Calculated properties

* FrCsPb2F6 [Fm-3m, #225]: DFT (PBEsol) (remark: doubtful: the cell and its end members may not have kept one structure) excess enthalpy over a mechanical mixture of Pm-3m FrPbF3 and Pm-3m CsPbF3 0.105 meV/atom